DFT results

## substitutional Mg on the Al site at the 180° domain wall lying in the (11-20) plane of wurtzite AlN, armchair-type IDB, defect with net charge -1e, defect coverage of one per 107 Å², planar wall displacement
r2SCAN+rVV10 results
remark: not checked against measurements
domain-wall propagation barrier in the absence of the defect, at equal wall area: 2.042 eV

## Sc-for-Hf substitution at the (100)-plane 180° ferroelectric domain wall in o-phase (Pca2_1) HfO2, tetragonal mode in phase across the wall, in-register polar layers, -1 charge state, defect position (0, 0, 0) in nonpolar parent cell units, one defect every 51 Å² of wall, non-crossing wall motion (O within its cation tetrahedron)
PBEsol on r2SCAN+rVV10 geometries results
remark: not checked against measurements; depends on the cell's width
domain-wall propagation barrier in the absence of the defect, at equal wall area: 0.321 eV

## substitutional Ti on the Zn site at the 180° domain wall lying in the (21-30) plane of wurtzite ZnO, IDB* inversion domain boundary, kinks every 2½ unit cells, wall step by motion of these kinks, defect charge +2, 1 defect per 89 Å² of wall
PBEsol on r2SCAN+rVV10 geometries results
remark: not checked against measurements
domain-wall propagation barrier in the absence of the defect, at equal wall area: 0.482 eV

## Mn_Ti–V_O defect complex at the 180° (100) domain wall in tetragonal PbTiO3, a and b fixed to the SrTiO3 lattice, charge state 0, defect pair at (0.5, 0.5, 0.5) and (0.5, 0.5, 0) in the nonpolar parent cell, wall area 65 Å² per pair, wall kept planar during motion
HSE06 on r2SCAN+rVV10 geometries results
remark: not checked against measurements; may not be converged with the cell's length
domain-wall propagation barrier in the absence of the defect, at equal wall area: 0.402 eV

## Be-for-Hf substitution at the (010)-plane 180° ferroelectric domain wall in o-phase (Pca2_1) Hf0.5Zr0.5O2, opposite sign of tetragonal distortion in the two domains, no polar-layer offset, local Pbca structure, cations layered along [001], defect of charge -2 at fractional coordinates (0, 0, 0) of the paraelectric parent, wall area 53 Å² per defect, oxygen crosses the cation plane as the wall moves
LDA on r2SCAN+rVV10 geometries results
remark: not checked against measurements
domain-wall propagation barrier in the absence of the defect, at equal wall area: 0.766 eV

## substitutional Ge on the Al site at the 180° domain wall lying in the (21-30) plane of wurtzite AlN, IDB* inversion domain boundary, kinks every 2½ unit cells, wall step by motion of these kinks, defect charge +1, 1 defect per 82 Å² of wall
HSE06 on r2SCAN+rVV10 geometries results
remark: not checked against measurements
domain-wall propagation barrier in the absence of the defect, at equal wall area: 1.011 eV

## substitutional Li on the Al site at the 180° domain wall lying in the (10-10) plane of wurtzite AlN, zigzag inversion domain boundary (IDB*), charge state q = -2, one defect per 93 Å² of wall, planar wall motion
LDA on r2SCAN+rVV10 geometries results
remark: not checked against measurements
domain-wall propagation barrier in the absence of the defect, at equal wall area: 2.976 eV

## Gd-for-Hf substitution at the (100)-plane 180° ferroelectric domain wall in o-phase (Pca2_1) Hf0.5Zr0.5O2, with the tetragonal pattern reversed and the polar layers in register, cations ordered in planes that alternate along c, charge -1, defect at (0, 0, 0) of the non-polar parent's cell, one defect per 51 Å² of wall, wall moving with oxygen crossing the cation plane
r2SCAN+rVV10 results
remark: not checked against measurements
domain-wall propagation barrier in the absence of the defect, at equal wall area: 0.112 eV

## (100) 180° domain wall decorated with an oxygen vacancy in tetragonal PbTiO3, epitaxially strained to SrTiO3 (a and b fixed), charge state q = +2, defect at fractional coordinates (0.5, 0, 0.5) of the non-polar parent cell, one defect per 65 Å² of wall, planar wall motion
PBEsol on r2SCAN+rVV10 geometries results
remark: not checked against measurements
domain-wall propagation barrier in the absence of the defect, at equal wall area: 0.317 eV

## Y in place of Hf paired with a vacancy of O at the 180° domain wall on (100) in polar orthorhombic (Pca21) HfO2, with the tetragonal pattern reversed and the polar layers in register, charge +1, defect at (0, 0, 0) and (0.25, -0.25, -0.25) of the non-polar parent's cell, 3-fold O site, one defect per 51 Å² of wall, wall moving with oxygen crossing the cation plane
HSE06 on r2SCAN+rVV10 geometries results
remark: not checked against measurements
domain-wall propagation barrier in the absence of the defect, at equal wall area: 0.097 eV

## N-site vacancy defect within a 180° ferroelectric domain wall lying in the (11-20) plane of wurtzite AlN, armchair-type IDB, defect with net charge +1e, defect coverage of one per 107 Å², planar wall displacement
HSE06 on r2SCAN+rVV10 geometries results
remark: not checked against measurements
domain-wall propagation barrier in the absence of the defect, at equal wall area: 2.017 eV

## Sc-for-Al and O-for-N co-substitution pair at the (10-10) 180° domain wall of wurtzite-structure AlN, inversion domain boundary of zigzag IDB* type, charge state +1, defect occupying (0.333, 0.667, 0) and (0.667, 0.333, 0) in paraelectric-cell coordinates, wall area per defect 93 Å², wall advancing as a flat plane
PBEsol on r2SCAN+rVV10 geometries results
remark: not checked against measurements
domain-wall propagation barrier in the absence of the defect, at equal wall area: 2.868 eV

## V_O point defect at the 180° DW on (100) in o-HfO2 (Pca2_1), with the tetragonal pattern reversed and the polar layers in register, charge +2, defect at (0.25, 0.75, 0.25) of the non-polar parent's cell, 3-fold O site, one defect per 51 Å² of wall, wall moving with oxygen crossing the cation plane
r2SCAN+rVV10 results
remark: not checked against measurements
domain-wall propagation barrier in the absence of the defect, at equal wall area: 0.097 eV

## substitutional O on the N site at the 180° domain wall lying in the (21-30) plane of wurtzite AlN, IDB* inversion domain boundary, kinks every 2½ unit cells, wall step by motion of these kinks, defect charge +1, 1 defect per 82 Å² of wall
r2SCAN on r2SCAN+rVV10 geometries results
remark: not checked against measurements
domain-wall propagation barrier in the absence of the defect, at equal wall area: 1.027 eV

## Li-site Er at the (11-20) 180° domain boundary in R3c LiNbO3, on the Y wall with the defect in charge state +2 at (0.25, 0.25, 0.25) of the paraelectric parent's rhombohedral cell, one defect every 82 Å² of wall
PBEsol on r2SCAN+rVV10 geometries results
remark: not checked against measurements
domain-wall propagation barrier in the absence of the defect, at equal wall area: 0.172 eV

## La-for-Zr substitution at the (100)-plane 180° ferroelectric domain wall in o-phase (Pca2_1) ZrO2, tetragonal mode in phase across the wall, in-register polar layers, -1 charge state, defect position (0, 0, 0) in nonpolar parent cell units, one defect every 51 Å² of wall, non-crossing wall motion (O within its cation tetrahedron)
r2SCAN+rVV10 results
remark: not checked against measurements; depends on the cell's width
domain-wall propagation barrier in the absence of the defect, at equal wall area: 0.171 eV

## Hf in place of Zr at the 180° domain wall on (100) in polar orthorhombic (Pca21) Hf0.5Zr0.5O2, with the tetragonal pattern kept and the polar layers in register, cations ordered in planes that alternate along c, charge 0, defect at (0.5, 0, 0.5) of the non-polar parent's cell, one defect per 51 Å² of wall, wall moving with oxygen staying in its cation tetrahedron
HSE06 on r2SCAN+rVV10 geometries results
remark: not checked against measurements; depends on the cell's width
domain-wall propagation barrier in the absence of the defect, at equal wall area: 0.297 eV

## Nd-for-Hf substitution at the (010)-plane 180° ferroelectric domain wall in o-phase (Pca2_1) Hf0.5Zr0.5O2, opposite sign of tetragonal distortion in the two domains, no polar-layer offset, local Pbca structure, cations layered along [001], defect of charge -1 at fractional coordinates (0, 0, 0) of the paraelectric parent, wall area 53 Å² per defect, oxygen crosses the cation plane as the wall moves
r2SCAN+rVV10 results
remark: not checked against measurements
domain-wall propagation barrier in the absence of the defect, at equal wall area: 0.743 eV

## proton bound to O at the 180° domain wall on (100) in tetragonal PbTiO3, epitaxially strained to SrTiO3 (a and b fixed), charge state q = +1, defect at fractional coordinates (0.5, 0.5, 0) of the non-polar parent cell, one defect per 65 Å² of wall, planar wall motion
LDA on r2SCAN+rVV10 geometries results
remark: not checked against measurements; may not be converged with the cell's length
domain-wall propagation barrier in the absence of the defect, at equal wall area: 0.360 eV

## H⁺ bound to O at the 180° (100) domain wall in orthorhombic Pca2_1 Hf0.5Zr0.5O2, with the tetragonal pattern reversed and the polar layers in register, cations ordered in planes that alternate along c, charge +1, defect at (0.25, 0.25, 0.25) of the non-polar parent's cell, 4-fold O site, one defect per 51 Å² of wall, wall moving with oxygen crossing the cation plane
r2SCAN+rVV10 results
remark: not checked against measurements
domain-wall propagation barrier in the absence of the defect, at equal wall area: 0.112 eV

## Ce-for-Hf substitution at the (100)-plane 180° ferroelectric domain wall in o-phase (Pca2_1) HfO2, tetragonal mode in phase across the wall, in-register polar layers, 0 charge state, defect position (0, 0, 0) in nonpolar parent cell units, one defect every 51 Å² of wall, non-crossing wall motion (O within its cation tetrahedron)
PBEsol on r2SCAN+rVV10 geometries results
remark: not checked against measurements; depends on the cell's width
domain-wall propagation barrier in the absence of the defect, at equal wall area: 0.321 eV

## Hf in place of Al at the 180° domain wall on (21-30) in wurtzite AlN, an IDB* with a kink every 2½ cells, whose step moves those kinks, at +2% biaxial strain across the polar axis, charge +1, one defect per 82 Å² of wall
PBEsol on r2SCAN+rVV10 geometries results
remark: not checked against measurements
domain-wall propagation barrier in the absence of the defect, at equal wall area: 0.752 eV

## Nb-site Sn at the (11-20) 180° domain boundary in R3c LiNbO3, on the Y wall with the defect in charge state -1 at (0, 0, 0) of the paraelectric parent's rhombohedral cell, one defect every 82 Å² of wall
r2SCAN on r2SCAN+rVV10 geometries results
remark: not checked against measurements
domain-wall propagation barrier in the absence of the defect, at equal wall area: 0.214 eV

## Y-for-Hf substitution at the (110)-plane 180° ferroelectric domain wall in o-phase (Pca2_1) Hf0.5Zr0.5O2, with the tetragonal pattern reversed and the polar layers in register, cations ordered in planes that alternate along c, charge -1, defect at (0.5, 0.5, 0) of the non-polar parent's cell, one defect per 74 Å² of wall, wall moving with oxygen crossing the cation plane
PBEsol on r2SCAN+rVV10 geometries results
remark: not checked against measurements; depends on the cell's width
domain-wall propagation barrier in the absence of the defect, at equal wall area: 0.256 eV

## Mg-for-Hf substitution at the (010)-plane 180° ferroelectric domain wall in o-phase (Pca2_1) Hf0.5Zr0.5O2, tetragonal pattern preserved, polar layers aligned, layered cation ordering alternating along c, charge state -2, defect at (0, 0, 0) in the nonpolar parent cell, one defect per 53 Å² of wall area, wall motion with O remaining inside its cation tetrahedron
PBEsol on r2SCAN+rVV10 geometries results
remark: not checked against measurements
domain-wall propagation barrier in the absence of the defect, at equal wall area: 0.127 eV

## N substituting for O at a (011)-oriented head-to-tail 90° domain wall in ferroelectric orthorhombic HfO2 (Pca21), a twin that exchanges b and c, by the operation (a,c,b), charge -1, defect at (0.25, 0.75, 0.25) of the non-polar parent's cell, O site 3-fold in one domain and 4-fold in the other, one defect per 74 Å² of wall, wall moving with oxygen staying in its cation tetrahedron
r2SCAN+rVV10 results
remark: not checked against measurements
domain-wall propagation barrier in the absence of the defect, at equal wall area: 0.069 eV

## substitutional Be on the Ga site at the 180° domain wall lying in the (10-10) plane of wurtzite GaN, zigzag inversion domain boundary (IDB*), charge state q = -1, one defect per 99 Å² of wall, planar wall motion
r2SCAN on r2SCAN+rVV10 geometries results
remark: not checked against measurements
domain-wall propagation barrier in the absence of the defect, at equal wall area: 3.418 eV

## a proton bound to O at the 180° domain wall on (010) in polar orthorhombic (Pca21) HfO2, with the tetragonal pattern reversed and the polar layers in register, which is locally Pbca, charge +1, defect at (0.25, 0.75, 0.25) of the non-polar parent's cell, 3-fold O site, one defect per 53 Å² of wall, wall moving with oxygen staying in its cation tetrahedron
r2SCAN on r2SCAN+rVV10 geometries results
remark: not checked against measurements
domain-wall propagation barrier in the absence of the defect, at equal wall area: 2.063 eV

## La on the Hf sublattice paired with a missing O atom at the 180° ferroelectric domain wall on (010) in polar orthorhombic (Pca2₁) HfO2, defect complex of charge +1 at (0, 0, 0) and (0.25, -0.25, 0.25) in the paraelectric parent cell, 3-coordinated O site, one per 53 Å² of wall, tetragonal pattern unreversed, polar layers unshifted, oxygen staying within its cation tetrahedron as the wall advances
r2SCAN+rVV10 results
remark: not checked against measurements
domain-wall propagation barrier in the absence of the defect, at equal wall area: 0.264 eV

## La on the Hf sublattice paired with a missing O atom at the 180° ferroelectric domain wall on (010) in polar orthorhombic (Pca2₁) Hf0.5Zr0.5O2, tetragonal pattern: kept, polar layers: in register, cation order: alternating planes along c, defect charge: +1, positions in nonpolar parent cell: (0, 0, 0) and (-0.25, -0.25, -0.25), O site coordination: 3, wall area per defect: 53 Å², wall motion path: O stays in its cation tetrahedron
LDA on r2SCAN+rVV10 geometries results
remark: not checked against measurements
domain-wall propagation barrier in the absence of the defect, at equal wall area: 0.080 eV

## Si-for-Hf substitution at the (010)-plane 180° ferroelectric domain wall in o-phase (Pca2_1) Hf0.5Zr0.5O2, with the tetragonal pattern kept and the polar layers in register, cations ordered in planes that alternate along c, at -2% biaxial strain across the polar axis, charge 0, defect at (0, 0, 0) of the non-polar parent's cell, one defect per 53 Å² of wall, wall moving with oxygen staying in its cation tetrahedron
PBEsol on r2SCAN+rVV10 geometries results
remark: not checked against measurements
domain-wall propagation barrier in the absence of the defect, at equal wall area: 0.130 eV

## Al on the Hf sublattice paired with a missing O atom at the 180° ferroelectric domain wall on (100) in polar orthorhombic (Pca2₁) HfO2, defect complex of charge +1 at (0, 0, 0) and (0.25, -0.25, -0.25) in the paraelectric parent cell, 3-coordinated O site, one per 51 Å² of wall, tetragonal pattern unreversed, polar layers unshifted, oxygen staying within its cation tetrahedron as the wall advances
HSE06 on r2SCAN+rVV10 geometries results
remark: not checked against measurements; depends on the cell's width
domain-wall propagation barrier in the absence of the defect, at equal wall area: 0.337 eV